First-principles data

CaYPd2 (space group Fm-3m) by DFT (r2SCAN) → Im ε_inter at ħω = 0.5 eV 6.5, Im ε_inter at ħω = 0.75 eV 11, Im ε_inter at ħω = 1 eV 28, Im ε_inter at ħω = 1.25 eV 23, Im ε_inter at ħω = 1.5 eV 17, Im ε_inter at ħω = 2 eV 6.8
LaScIr (space group P4/nmm) by DFT (r2SCAN) → average interband dielectric loss factor ε″ over the 800–2500 nm band 24
Ta5Ru6Sb (space group Immm), 121Sb Mössbauer spectrum by DFT (r2SCAN) → Sb Mössbauer isomer shift with respect to InSb 3.51 mm/s, antimony nuclear quadrupole coupling e²Qq 2.16 mm/s, Vzz at the Sb nucleus -4.92 ×10²¹ V/m², (Vxx − Vyy)/Vzz at the Sb site 0.43
Sr3NiRhO6 (space group R-3c) by r²SCAN+U → net magnetization 0.09 Bohr magnetons per atom
MnNi14As (space group P4/mmm) by DFT (r2SCAN) → magnitude of the As quadrupole coupling constant 3.37 MHz, highest nuclear quadrupole resonance frequency of arsenic 1.68 MHz
BaPdSn2Si (space group I4mm) by DFT (r2SCAN) → C11 110 GPa, C12 44.1 GPa, C13 50.3 GPa, C33 112 GPa, C44 42.4 GPa, C66 36.3 GPa
Sr3Ag9Ga2 (space group Immm) by DFT (r2SCAN) → enthalpy of formation -0.20 eV per atom
La5YIn6 (space group Immm) by DFT (r2SCAN) → bulk modulus B0 53 GPa
V2RuRh (space group Amm2) by DFT (r2SCAN) → ⟨V_Bader⟩(V) 9.6 Å^3, ⟨V_Bader⟩(Ru) 17.3 Å^3, ⟨V_Bader⟩(Rh) 17.3 Å^3
C12H9ClN2O (space group P-1) by r²SCAN+rVV10 → hull distance 257 meV per atom, E_coh 5.19 eV per atom, calculated density 1.54 g/cc
NaLi2Mn(CO3)(PO4) (space group P-1) by r²SCAN+U → valence-band separation Ev1 − Ev2 within the VBM spin channel 0.01 eV
YCo12 (space group I4/mmm) by DFT (r2SCAN) → average Y Bader charge 1.70 e, average Co Bader charge -0.14 e
CaInPuBr6 (space group P-31c) by r²SCAN+rVV10 shifted to the HSE06 gap → theoretical excess of the optical onset over the energy gap 0.22 eV, E_onset (direct absorption, α = 10/μm) 4.92 eV, direct-transition absorption coefficient α(589 nm) 0.00 per μm, ideal solar cell efficiency η (thickness L = 0.5 μm, direct absorption) 5.0 %
BaMgPtAl (space group R3m) by DFT (r2SCAN) → Ba 5d projected DOS at the Fermi level (states/eV per Ba atom) 0.71, Pt 5d projected DOS at the Fermi level (states/eV per Pt atom) 0.19, Al 3p projected DOS at the Fermi level (states/eV per Al atom) 0.57
KPb2BiCl8 (space group P2/m) by r²SCAN+rVV10 → Vzz at the Bi nucleus 4.94 ×10²¹ V/m², (Vxx − Vyy)/Vzz at the Bi site 0.68, magnitude of the Bi quadrupole coupling constant 50.4 MHz, highest nuclear quadrupole resonance frequency of bismuth 8.08 MHz
Mg3Rh4Sn (space group P4/mmm) by DFT (r2SCAN) → N(EF) with SOC 0.33 per eV per atom